Formula & Case & Theory & Remark & Total energy relative to the wurtzite structure [meV per formula unit] \\
\hline
planar-constrained layered hexagonal phase of GaN with 8.33% of the cations replaced by Mg and 8.33% of the anions by O & stress-free, one quasi-random Ga44Mg4N44O4 cell & DFT-LDA & not checked against measurements & 408.8 \\
h-BN-like Al$_{0.83}$Sc$_{0.17}$N with 8.33% Ga substitution on the cation sublattice, layers constrained to be planar & stress-free, one quasi-random Al36Sc8Ga4N48 cell & DFT-LDA & not checked against measurements & 129.7 \\
layered hexagonal (held flat) Zn0.67Mg0.33O with uncompensated vacancies on 6.25% of the O sites & stress-free, one quasi-random Zn32Mg16O45 cell & GGA-PBEsol & not checked against measurements & 68.1 \\
planar-constrained layered hexagonal phase of AlN with 4.17% of the cations replaced by Ti and 4.17% of the anions by C & stress-free, one quasi-random Al46Ti2C2N46 cell & HSE06 on r2SCAN+rVV10 geometries & not checked against measurements & 193.1 \\
zinc blende AlN with Sc on 8.33% of the cation sites & stress-free, one quasi-random Al44Sc4N48 cell & HSE06 on r2SCAN+rVV10 geometries & not checked against measurements & 64.8 \\
zinc blende GaN with In on 50% of the cation sites & stress-free, one quasi-random Ga24In24N48 cell & r2SCAN+rVV10 & not checked against measurements & 14.5 \\
Zn/Ti co-substituted Al$_{0.67}$Sc$_{0.33}$N in the layered hexagonal phase, kept flat, with cation-site fractions of 4.17% and 4.17%, respectively & stress-free, one quasi-random Al28Sc16Ti2Zn2N48 cell & DFT-LDA & not checked against measurements & 10.5 \\
rock-salt phase of Al$_{0.67}$Sc$_{0.33}$N containing 12.5 at.% Ca (cation basis) with a compensating N-site vacancy fraction of 4.17% & stress-free, one quasi-random Al26Sc16Ca6N46 cell & HSE06 on r2SCAN+rVV10 geometries & the same calculation in r2SCAN+rVV10 missed its lab check & 98.9 \\
GaN in the NaCl (B1) structure containing 8.33% calcium and 8.33% silicon on the metal sites & stress-free, one quasi-random Ga40Ca4Si4N48 cell & DFT-LDA & the same calculation in r2SCAN+rVV10 missed its lab check & 671.7 \\
NaCl-type ZnO with Cd substituting 8.33% of the cations & stress-free, one quasi-random Zn44Cd4O48 cell & r2SCAN+rVV10 & this method missed its lab check & 141.4 \\
Cr-substituted AlN in the zinc blende structure, with a Cr cation site fraction of 33.3% & stress-free, one quasi-random Al32Cr16N48 cell & r2SCAN+rVV10 & not checked against measurements; a structure has almost no gap, so the k-mesh may be too coarse; an electronic state is unsure & 3.2 \\
layered hexagonal (held flat) AlN with Zn on 25% of the cation sites and Ti on 25% of the cation sites & stress-free, one quasi-random Al24Zn12Ti12N48 cell & GGA-PBEsol & not checked against measurements & 86.6 \\
layered hexagonal (held flat) AlN with Ca on 4.17% of the cation sites and Zr on 4.17% of the cation sites & stress-free, one quasi-random Al44Ca2Zr2N48 cell & GGA-PBEsol & not checked against measurements & 160.7 \\
layered hexagonal (held flat) AlN with Dy on 4.17% of the cation sites & stress-free, one quasi-random Al46Dy2N48 cell & r²SCAN & not checked against measurements & 236.0 \\
zinc blende GaN doped with Zr on 12.5% of cation sites, charge-compensated by cation vacancies on 4.17% of cation sites & stress-free, one quasi-random Ga40Zr6N48 cell & DFT-LDA & not checked against measurements & 40.4 \\
zinc blende Al$_{0.67}$Sc$_{0.33}$N doped with Si on 12.5% of cation sites, charge-compensated by cation vacancies on 4.17% of cation sites & stress-free, one quasi-random Al24Sc16Si6N48 cell & r²SCAN & not checked against measurements & 98.0 \\
NaCl-type AlN with Ga substituting 8.33% of the cations & stress-free, one quasi-random Al44Ga4N48 cell & DFT-LDA & the same calculation in r2SCAN+rVV10 missed its lab check & 265.4 \\
NaCl-type GaN with Sc substituting 41.7% of the cations & stress-free, one quasi-random Ga28Sc20N48 cell & GGA-PBEsol & the same calculation in r2SCAN+rVV10 missed its lab check & 179.4 \\
rock-salt phase of GaN containing 18.8 at.% Zn (cation basis) with a compensating N-site vacancy fraction of 6.25% & stress-free, one quasi-random Ga39Zn9N45 cell & DFT-LDA & the same calculation in r2SCAN+rVV10 missed its lab check & 635.4 \\
Ca/Ti co-substituted AlN in the layered hexagonal phase, kept flat, with cation-site fractions of 25% and 25%, respectively & stress-free, one quasi-random Al24Ca12Ti12N48 cell & DFT-LDA & not checked against measurements & 83.8 \\
Zn/Mo co-doped zinc-blende GaN (12.5% Zn and 4.17% Mo, as fractions of cation sites) & stress-free, one quasi-random Ga40Zn6Mo2N48 cell & r²SCAN & not checked against measurements & 5.1 \\
layered hexagonal GaN, held flat, with Ti substituted on 18.8% of cation sites and 6.25% of cation sites left vacant for charge compensation & stress-free, one quasi-random Ga36Ti9N48 cell & HSE06 on r2SCAN+rVV10 geometries & not checked against measurements & 286.2 \\
rock salt Al0.83Sc0.17N with Lu on 2.08% of the cation sites & stress-free, one quasi-random Al39Sc8LuN48 cell & HSE06 on r2SCAN+rVV10 geometries & the same calculation in r2SCAN+rVV10 missed its lab check & 212.8 \\
layered hexagonal (held flat) GaN & stress-free & GGA-PBEsol & not checked against measurements & 468.1 \\
Mg/Zr co-doped zinc-blende AlN (8.33% Mg and 8.33% Zr, as fractions of cation sites) & stress-free, one quasi-random Al40Mg4Zr4N48 cell & r2SCAN+rVV10 & not checked against measurements & 55.6 \\
Zn/Zr co-substituted GaN in the layered hexagonal phase, kept flat, with cation-site fractions of 8.33% and 8.33%, respectively & stress-free, one quasi-random Ga40Zn4Zr4N48 cell & HSE06 on r2SCAN+rVV10 geometries & not checked against measurements & 361.2 \\
AlN in the NaCl (B1) structure containing 12.5% zinc and 12.5% zirconium on the metal sites & stress-free, one quasi-random Al36Zn6Zr6N48 cell & r²SCAN & the same calculation in r2SCAN+rVV10 missed its lab check & 314.1 \\
Gd-substituted Al$_{0.67}$Sc$_{0.33}$N in the zinc blende structure, with a Gd cation site fraction of 2.08% & stress-free, one quasi-random Al31Sc16GdN48 cell & GGA-PBEsol & not checked against measurements & 107.8 \\
Mg/Ti co-substituted GaN in the layered hexagonal phase, kept flat, with cation-site fractions of 25% and 25%, respectively & stress-free, one quasi-random Ga24Mg12Ti12N48 cell & GGA-PBEsol & not checked against measurements & 130.0 \\
NaCl-type AlN with Yb substituting 33.3% of the cations & stress-free, one quasi-random Al32Yb16N48 cell & HSE06 on r2SCAN+rVV10 geometries & the same calculation in r2SCAN+rVV10 missed its lab check & 280.5 \\
NaCl-type ZnO with Mg substituting 25% of the cations & stress-free, one quasi-random Zn36Mg12O48 cell & HSE06 on r2SCAN+rVV10 geometries & the same calculation in r2SCAN+rVV10 missed its lab check & 153.6 \\
h-BN-like Ga$_{0.75}$Sc$_{0.25}$N with 16.7% In substitution on the cation sublattice, layers constrained to be planar & stress-free, one quasi-random Ga28Sc12In8N48 cell & GGA-PBEsol & not checked against measurements & 227.5 \\